Simulation summary

Formula; Space group; System; Method; Surface energy [J/m²]
CdGaAsS (112̄0); R3m, No. 160; -; DFT (r2SCAN); 0.6
TcFe₆Si (110); Cmmm, No. 65; -; DFT (r2SCAN); 2.3
TiTaN (011̄1); P3m1, No. 156; -; DFT (r2SCAN); 2.2
Zr₆Co₂N (310); C2/m, No. 12; -; DFT (r2SCAN); 1.8
Mn₂InCr₃Se₈ (0001); R3̄m, No. 166; -; DFT (r2SCAN); 0.5
ordered Ba₁.₅Sr₀.₅CaWO₆ (112̄); P1, No. 1; -; r²SCAN+rVV10; 1.3
SrTi2O5; Pnma; (001) surface; DFT (r2SCAN); 0.9
SmCuIn2; Cmcm; (112) surface; DFT (r2SCAN); 0.9